| compound | system | functional | remark | a_iso(⁶⁷Zn) [MHz] | b(⁶⁷Zn) (hyperfine convention A∥ = a + 2b) [MHz] |
|---|---|---|---|---|---|
| B4 ZnO | Li_Zn–V_Zn complex, charge -1, spin 1, about C1 symmetry, nucleus: Zn with 4 O at 1.95 to 1.97 Å, 1.97 Å from the atom with the most spin, the lower in isotropic coupling's size of 2 such | HSE06 | the isotropic part lacks core polarization | -10.2 | 1.05 |